Compound, Case, Theory, Remark, Mixing energy relative to isostructural MgCl2 and MgBr2 sheets [meV per atom]
Br1 Cl5 Mg3, two-dimensional structure, r2SCAN+D3(BJ), doubtful: it includes the strain energy of another functional's geometry, 2.231